{"formula": "aluminum titanium nitride (Al₂Ti₅N₃)", "sg": "R-3m, rhombohedral", "xc": "r²SCAN", "W_adh with Ni(111) (DFT, r²SCAN) [J m-2]": 4.89}